Simulation summary

| formula | system | functional | remark | C_Q (e²qQ/h) of ¹⁷O [MHz] |
|---|---|---|---|---|
| InGaZnO4 (amorphous, quench rate = 3 K/ps) | O atom (bonded to 2 In and 1 Ga; 2.75 Å from the defect) at interstitial H (charge -1; as H on metal; nearest metals In at 1.8 Å, Ga at 2.7 Å, Zn at 2.9 Å, Ga at 2.9 Å and In at 2.9 Å) | HSE06 on r2SCAN geometries | such values missed their lab check; a learned potential made the glass; usually not the lowest form at this charge; includes a lasting rearrangement of the glass | 4.86 |